Calculated properties

- NaNpP2O7 in C2: r2SCAN meta-GGA effective mass of electrons at an angle of 4° to the crystallographic c axis 7.9 m₀, electron effective mass along [010] 31 m₀, electron eff. mass (4° off the (100) normal) 34 m₀
- perovskite sodium zinc fluoride: r2SCAN meta-GGA electron effective mass along a 0.50 m₀, electron effective mass along [010] 0.50 m₀, electron effective mass me* along the c direction 0.51 m₀
- B2CS in I-42d: r2SCAN meta-GGA electron effective mass in the ab plane 0.26 m₀, electron effective mass me* along the c direction 5.7 m₀
- YTa3O9 in Pnma: r2SCAN meta-GGA electron effective mass along [010] 0.58 m₀, electron effective mass me* along the c direction 3.1 m₀, electron effective mass along a 8.8 m₀
- Rb2AgBrCl6 in I4/mmm: r²SCAN+rVV10 electron effective mass in the ab plane 0.20 m₀, electron effective mass me* along the c direction 6.5 m₀
- C14H10ClN3Pd in C2/c: r²SCAN+rVV10 conduction-band effective mass at 11° from [10−1] 4.8 m₀, electron effective mass along [010] 6.5 m₀, conduction-band effective mass at 23° from [101] 7.3 m₀
- ThCr2Si2-type BaZn2P2: r2SCAN meta-GGA electron effective mass in the ab plane 0.21 m₀, electron effective mass me* along the c direction 1.2 m₀
- Sr2ZnPdO5 in Cmc21: r2SCAN meta-GGA electron effective mass along a 0.67 m₀, electron effective mass me* along the c direction 1.1 m₀, electron effective mass along [010] 36 m₀